Simulation summary

The recoil ejection of NH from the surface of (0001) face of β-Si3N4 with 6.0 × 10¹⁴ OH/cm² and 6.0 × 10¹⁴ NH/cm² (kick along the outward normal to the group NH as a whole, which has 2 N-Si bonds to the surface and whose N lies 1.35 Å below the highest atom, 1.50 nm² cell at 0 K, one trajectory after a recoil of 11.47 eV) was studied in r2SCAN molecular dynamics, where its maximum magnitude of the restoring force acting on the outgoing NH equals 6.19 eV/Å, its increase in NH height at maximum force F_max equals 0.8 Å, its NH exit angle relative to the normal as it clears the surface equals 24 °, its parallel kinetic energy E∥ of NH on clearing the surface equals 0.13 eV, its kinetic energy of NH in its center-of-mass frame as it clears the surface equals 0.01 eV and its instantaneous kinetic energy of the substrate atoms as the NH breaks clear equals 2.84 eV.